DFT results

When wurtzite AlN in P63mc (+1% biaxial strain in the (10-10) plane) is calculated with PBE+D3(BJ), the electron effective mass is 0.31 electron masses.